{"compound": "H interstitial in amorphous In-Ti-O (In:Ti = 5:1)", "system": "155-atom sample no. 4, Fermi level at the conduction band minimum, against ½H2", "method": "hybrid DFT (HSE06)", "remark": "a learned potential made the glass; not checked against measurements", "formation energy at the most stable site in charge state +1 [eV]": -0.77, "formation energy at the most stable site in charge state -1 (hydride only at charge -1) [eV]": 0.57}
{"compound": "monoclinic (P21/c) Hf0.5Zr0.5O2 with Al on 9.38% of the cation sites and V on 9.38% of the cation sites", "system": "stress-free, one quasi-random Hf13Zr13Al3V3O64 cell", "method": "DFT (PBEsol)", "tr(ε^S)/3 (static, relative)": 21.5, "minimum principal value of the static relative permittivity tensor at fixed strain": 16.9, "intermediate principal static dielectric constant (strain-clamped)": 22.9, "maximum principal value of the clamped static dielectric tensor (constant strain)": 24.8}
{"compound": "a (111) superlattice of perovskite SrTiO3 and LaAlO3", "system": "2 and 2 cation planes in turn, stress-free, space group R3, pseudocubic axes a ≤ b ≤ c", "method": "r²SCAN+rVV10", "remark": "this method missed its lab check; functionals give different space groups; the cell is polar, so this may be a frozen ferroelectric's response; omits the quantum motion that keeps real SrTiO3 non-polar", "soft-mode wavenumber along b [1/cm]": 43, "frequency of the c-polarised soft phonon [1/cm]": 43, "fractional soft-mode contribution to ε_ion along b": 0.11, "relative weight of the soft mode in the phonon part of the permittivity (E ∥ c)": 0.11}
{"compound": "V_O–N complex near the interface of SiO2 with Si(001), model 3", "system": "0.4 Å into the amorphous SiO2 from interface 1", "method": "hybrid DFT (HSE06)", "remark": "one site in one model; the defect moves or rebonds away from this site; not checked against measurements", "N binding energy at fixed charge state q = +1 (free-atom reference, positive = bound) [eV]": 9.60, "energy required to remove N as a free atom with E_F at the top of the Si valence band [eV]": 7.05, "N detachment energy to a free atom (electron chemical potential at Si midgap, positive if bound) [eV]": 6.49}
{"compound": "single Bi atom adsorbed at the B step edge (triangular microfacet) of Ag(111)", "method": "RPBE", "remark": "the same calculation in r2SCAN+rVV10 missed its lab check on metal adatoms", "adatom adsorption energy at the lower step edge, referenced to the isolated atom (negative if bound) [eV]": -2.476}
{"compound": "magnesium monoxide", "system": "Sc substitutional on Mg next to a B substitutional on Mg (Sc_Mg–B_Mg), charge 0, atom: B with 2 O at 1.47 to 1.50 Å and 2 Mg at 2.51 to 2.53 Å, part of the defect", "method": "PBEsol ΔSCF on r²SCAN geometries", "remark": "such values missed their lab check, which had only other elements", "B 1s core-level binding energy shift relative to substitutional B on the Mg site in charge state +1 [eV]": -3.26}
{"compound": "reaction Mo(cyclo[CCHCHCHCH])(Cp)* → Mo(Cp)* + cyclo[CCHCHCHCH]* on Mo(111)", "method": "harmonic transition-state theory on RPBE//rev-vdW-DF2", "remark": "an adsorbate's ring lies on the surface, and has nearly left its metal; the barrier may be far too high, as the path may not begin at the reactant's lowest pose", "log10 of the forward rate constant in s⁻¹ at 200 °C": 2.2, "log10 of the forward rate constant in s⁻¹ at 300 °C": 4.1, "log10 of the forward rate constant in s⁻¹ at 400 °C": 5.3}
{"compound": "amorphous gallium-zinc oxide (5:1 Ga:Zn)", "system": "Ga atom (neighbours O at 1.94, 1.95, 2.06 and 2.12 Å; H at 1.53 Å; nearest metal Ga at 3.06 Å; 1.53 Å from the defect) at an O vacancy holding two H (charge 0; as two H on metals; the missing O was bonded to 3 Ga; nearest metals Ga at 1.9 Å, Ga at 2.1 Å, Ga at 2.6 Å, Ga at 3.0 Å and Ga at 3.4 Å)", "method": "DFT (r2SCAN)", "remark": "not checked against measurements; a learned potential made the glass; with the core hole its sign may differ", "initial-state Ga 1s core-level binding energy shift relative to the Ga average in the defect-free film [eV]": -0.40, "initial-state Ga 1s core-level binding energy shift relative to the same atom in the defect-free structure [eV]": -0.63}
{"compound": "non-crystalline In2O3", "system": "O atom (bonded to 4 In at 2.19 Å), defect-free, quenched sample 7", "method": "LAK on r²SCAN geometries", "remark": "such values missed their lab check; a learned potential made the glass", "¹⁷O quadrupole coupling constant (C_Q) [MHz]": 2.08}
{"compound": "orthorhombic diantimony triselenide", "space_group": "Pnma, No. 62", "system": "Bi substitutional on Sb (Bi_Sb), on the 4c site with 6 Se neighbours at a mean 2.95 Å", "method": "DD-RSH-CAM", "remark": "spin-orbit coupling matters here, and is left out; a charge may not be stable", "(2+/0) level relative to the valence band maximum [eV]": 0.13, "(2+/0) level's depth below the conduction band minimum [eV]": 1.24}
{"compound": "N diffusion into the Ru(10-11) surface", "system": "the most weakly bound atom of an adsorbed layer of 4.5 N atoms/nm² (3 per cell), with the others left on the surface, from its most stable site on the surface to that up to 2.15 Å deep", "method": "RPBE on rescaled rev-vdW-DF2 geometries", "remark": "not checked against measurements", "overall activation barrier E_a (not ZPE-corrected) [eV]": 1.85}
{"compound": "amorphous indium-zinc oxide (5:1 In:Zn)", "system": "O atom (bonded to 3 In and 1 Zn; 2.72 Å from the defect) at interstitial H (charge -1; as H on metal; nearest metals In at 1.9 Å, In at 2.0 Å, Zn at 2.7 Å, In at 3.2 Å and In at 3.4 Å)", "method": "LAK on r²SCAN geometries", "remark": "such values missed their lab check; a learned potential made the glass; usually not the lowest form at this charge", "¹⁷O quadrupole coupling constant (C_Q) [MHz]": 1.67}